Computed values

compound; space group; case; functional; remark; result
C; Fd-3m; slip by 1/6[11-2] on (111), in the glide set, with 2×10²⁰ free holes per cm³; HSE06 on r2SCAN geometries; not checked against measurements; "unstable stacking-fault energy, relaxed only along the normal 6085 mJ/m²; GSFE at full slip (normal relaxation only) 312 mJ/m²"
indium(III) nitride; P63mc, No. 186; glide on (0001) with slip vector 1/3[1-100], glide-set slip; LDA on r2SCAN geometries; not checked against measurements; "unstable stacking-fault energy, relaxed only along the normal 1487 mJ/m²; GSFE at full slip (normal relaxation only) 70.3 mJ/m²"
cadmium(II) sulfide; F-43m, No. 216; glide on (111) with slip vector 1/2[1-10], glide-set slip; HSE06 on r2SCAN geometries; not checked against measurements; unstable stacking-fault energy, relaxed only along the normal 2150 mJ/m²
carborundum; P63mc, No. 186; glide on (0001) with slip vector 1/3[-1100], 4H, glide set, p-type, free-hole concentration 2×10²⁰ cm⁻³; PBEsol on r2SCAN geometries; not checked against measurements; "unstable stacking-fault energy, relaxed only along the normal 2878 mJ/m²; GSFE at full slip (normal relaxation only) 17.2 mJ/m²"